DFT results

In experiments on In2Se3 (phase not stated), the density is 5.67 g/cm³ (300 K) and the cohesive energy is 3.05 eV per atom (heats of formation). diindium triselenide (Cc) was studied in r²SCAN+rVV10, where its ρ equals 5.33 g/cc, its signed distance to the hull of all other phases (positive above) equals 9 meV atom⁻¹ and its atomisation energy per atom equals 3.34 eV per atom.
yttrium palladium borocarbide (I4/mmm) was studied in DFT-r2SCAN, where its ρ equals 7.33 g/cc, its signed distance to the hull of all other phases (positive above) equals 63 meV atom⁻¹, its atomisation energy per atom equals 5.93 eV per atom and its N(E_F) equals 0.47 per eV per atom.